Simulation summary

Q: What does r2SCAN meta-GGA give for an O atom (bonded to 3 In and 1 Ga; to 2 In and 1 Ga without the defect; 2.08 Å from the defect) at an O vacancy holding one H (charge +1; as H on metal; the missing O was bonded to 3 In and 1 Ga; nearest metals In at 1.9 Å, In at 2.1 Å, Ga at 2.4 Å, In at 2.4 Å and Ga at 3.3 Å) in amorphous InGaZnO4 (remark: not checked against measurements; a learned potential made the glass; includes a lasting rearrangement of the glass; without the cell's charged background, about 0.2 eV higher per unit of positive charge; with the core hole its sign may differ)?
A: The ΔEB(O 1s, initial state) with respect to the pristine-film O average is 0.17 eV and the change in the atom's initial-state O 1s binding energy on introducing the defect is 0.74 eV.